DFT results

DFT (PBEsol) predicts that the point defect Ba_Al in aluminum nitride (defect charge of -1) (remark: from a small supercell, whose images affect the defect strongly) has an interatomic separation r(Ba-N) for the 3 N atoms closest to Ba of 2.36 Å, a Ba–N bond-stretching stiffness for each of the 3 N atoms closest to Ba of 8.7 eV/Å², a Ba–N distance (4th nearest N atom) of 2.47 Å and a k_stretch(Ba–N) for the 4th nearest N of 6.3 eV/Å².